DFT results

crystal; system; method; remark; result
a-In–Ga–Zn–O with cation ratio In:Ga:Zn = 4:1:1; "O atom (bonded to 2 In, 1 Ga and 1 Zn; 3.90 Å from the defect) at interstitial H (charge -1; as H on metal; nearest metals In at 1.8 Å, In at 2.5 Å, In at 2.9 Å, Zn at 3.3 Å and Zn at 3.5 Å)"; DFT-r2SCAN; "such values missed their lab check; a learned potential made the glass; usually not the lowest form at this charge; includes a lasting rearrangement of the glass"; "nuclear quadrupole coupling constant C_Q of ¹⁷O -2.03 MHz; quadrupolar asymmetry parameter η_Q 0.54"
low-density a-InGaZnO4 (ρ = 5.53 g/cm³); O atom (bonded to 2 Ga and 1 Zn at 1.82 to 2.03 Å) (the higher in coupling of 2 such), defect-free, quenched sample 8; r2SCAN with semicore states; "such values missed their lab check; a learned potential made the glass"; nuclear quadrupole coupling constant C_Q of ¹⁷O 5.32 MHz
a-In–Ga–Zn–O with cation ratio In:Ga:Zn = 10:1:1; O atom (bonded to 4 In at 2.11 to 2.30 Å), defect-free, quenched sample 4; r2SCAN with semicore states; "such values missed their lab check; a learned potential made the glass"; nuclear quadrupole coupling constant C_Q of ¹⁷O -2.23 MHz
a-In–Ga–Zn–O with cation ratio In:Ga:Zn = 1:2:1; "O atom (bonded to 2 In and 1 Zn; 3.05 Å from the defect) at an O vacancy (charge +2; the missing O was bonded to 1 Ga and 3 Zn; nearest metals Zn at 2.2 Å, Zn at 2.4 Å, Ga at 2.7 Å, Zn at 2.9 Å and In at 3.5 Å)"; LAK on r2SCAN geometries; "such values missed their lab check; a learned potential made the glass"; nuclear quadrupole coupling constant C_Q of ¹⁷O 5.20 MHz
amorphous In-Ga-Zn oxide (In:Ga:Zn = 2:1:2); O atom (bonded to 2 Ga and 2 Zn at 1.83 to 2.24 Å), defect-free, quenched sample 3; r2SCAN with semicore states; "such values missed their lab check; a learned potential made the glass"; nuclear quadrupole coupling constant C_Q of ¹⁷O 4.72 MHz
amorphous In-Ga-Zn oxide (In:Ga:Zn = 2:1:3); "O atom (bonded to 2 In, 1 Ga and 1 Zn; 3.73 Å from the defect) at interstitial H (charge -1; as a hydroxyl; nearest metals Zn at 2.5 Å, Zn at 2.6 Å, In at 2.7 Å, In at 2.9 Å and Zn at 2.9 Å)"; HSE06 on r2SCAN geometries; "such values missed their lab check; a learned potential made the glass; it may ionize in a larger cell; metals trap two of the electrons, and in HSE06 such forms are almost never as stable as charge +1"; nuclear quadrupole coupling constant C_Q of ¹⁷O -3.16 MHz
amorphous In-Ga-Zn oxide (In:Ga:Zn = 3:1:2); "O atom (neighbours In at 2.08 Å (which has 5 O), In at 2.11 Å (4 O), In at 2.15 Å (5 O); 2.4 Å from the defect) at an O vacancy (charge 0; the missing O was bonded to 4 In; nearest metals In at 1.7 Å, In at 2.1 Å, In at 2.2 Å, In at 2.4 Å and Ga at 3.4 Å)"; HSE06 on r2SCAN geometries; "such values missed their lab check; a learned potential made the glass; includes a lasting rearrangement of the glass"; "nuclear quadrupole coupling constant C_Q of ¹⁷O 4.54 MHz; quadrupolar asymmetry parameter η_Q 0.13"
amorphous Ga-Zn-O with Ga:Zn = 1:2; "O atom (bonded to 1 Ga and 2 Zn; 2.81 Å from the defect) at interstitial H (charge -1; as H on metal; nearest metals Zn at 1.7 Å, Zn at 1.7 Å, Zn at 2.6 Å, Ga at 2.6 Å and Zn at 3.4 Å)"; HSE06 on r2SCAN geometries; "such values missed their lab check; a learned potential made the glass; usually not the lowest form at this charge; the sign means little, as η is near 1"; nuclear quadrupole coupling constant C_Q of ¹⁷O -3.50 MHz
a-In–Ga–Zn–O with cation ratio In:Ga:Zn = 3:1:1; O atom (bonded to 2 In and 1 Ga at 1.88 to 2.16 Å), defect-free, quenched sample 4; HSE06 on r2SCAN geometries; "such values missed their lab check; a learned potential made the glass"; nuclear quadrupole coupling constant C_Q of ¹⁷O -3.98 MHz
amorphous In-Ga-O with In:Ga = 1:1; "O atom (bonded to 1 In and 2 Ga; 3.88 Å from the defect) at interstitial H (charge +1; as a hydroxyl; nearest metals Ga at 2.4 Å, In at 2.7 Å, Ga at 2.8 Å, In at 2.9 Å and In at 3.1 Å)"; LAK on r2SCAN geometries; "such values missed their lab check; a learned potential made the glass; includes a lasting rearrangement of the glass"; nuclear quadrupole coupling constant C_Q of ¹⁷O 5.77 MHz
a-In–Ga–Zn–O with cation ratio In:Ga:Zn = 5:1:3; "O atom (bonded to 3 In and 1 Zn; 2.70 Å from the defect) at an O vacancy holding one H (charge +1; as H on metal; the missing O was bonded to 2 In and 2 Zn; nearest metals Zn at 1.7 Å, In at 2.5 Å, In at 2.7 Å, Zn at 2.8 Å and Ga at 3.1 Å)"; HSE06 on r2SCAN geometries; "such values missed their lab check; a learned potential made the glass; includes a lasting rearrangement of the glass"; nuclear quadrupole coupling constant C_Q of ¹⁷O 1.77 MHz
amorphous In-Ga-Zn oxide (In:Ga:Zn = 4:2:3); "O atom (bonded to 3 In and 1 Ga; 2.64 Å from the defect) at an O vacancy (charge 0; the missing O was bonded to 3 In and 1 Zn; nearest metals Zn at 1.8 Å, In at 2.1 Å, In at 2.6 Å, In at 2.7 Å and Ga at 3.1 Å)"; LAK on r2SCAN geometries; "such values missed their lab check; a learned potential made the glass"; nuclear quadrupole coupling constant C_Q of ¹⁷O 1.53 MHz
a-In–Ga–Zn–O with cation ratio In:Ga:Zn = 2:2:1; "O atom (bonded to 3 In; 3.27 Å from the defect) at interstitial H (charge -1; as a hydroxyl; nearest metals Zn at 2.4 Å, In at 2.7 Å, In at 2.8 Å, Ga at 2.9 Å and In at 3.1 Å)"; DFT-r2SCAN; "such values missed their lab check; a learned potential made the glass; metals trap two of the electrons, and in HSE06 such forms are almost never as stable as charge +1"; "nuclear quadrupole coupling constant C_Q of ¹⁷O 4.20 MHz; quadrupolar asymmetry parameter η_Q 0.06"
amorphous In-Zn oxide (In:Zn = 2:1); "O atom (bonded to 3 In and 1 Zn; 3.75 Å from the defect) at interstitial H (charge -1; as H on metal; nearest metals In at 1.8 Å, In at 1.9 Å, Zn at 2.9 Å, In at 3.0 Å and Zn at 3.4 Å)"; HSE06 on r2SCAN geometries; "such values missed their lab check; a learned potential made the glass; usually not the lowest form at this charge"; nuclear quadrupole coupling constant C_Q of ¹⁷O 3.53 MHz
amorphous In-Zn-O with In:Zn = 1:3; "O atom (bonded to 4 Zn; 2.72 Å from the defect) at interstitial H (charge -1; as H on metal; nearest metals Zn at 1.7 Å, Zn at 1.7 Å, Zn at 2.6 Å, Zn at 2.6 Å and Zn at 2.7 Å)"; HSE06 on r2SCAN geometries; "such values missed their lab check; a learned potential made the glass; usually not the lowest form at this charge; the sign means little, as η is near 1"; nuclear quadrupole coupling constant C_Q of ¹⁷O -2.35 MHz
a-In–Ga–Zn–O with cation ratio In:Ga:Zn = 1:1:2; "O atom (bonded to 2 In and 2 Zn; 3.35 Å from the defect) at interstitial H (charge -1; as H on metal; nearest metals Ga at 1.7 Å, In at 1.9 Å, Zn at 2.7 Å, In at 3.1 Å and Zn at 3.2 Å)"; DFT-r2SCAN; "such values missed their lab check; a learned potential made the glass; usually not the lowest form at this charge"; "nuclear quadrupole coupling constant C_Q of ¹⁷O -1.81 MHz; quadrupolar asymmetry parameter η_Q 0.46"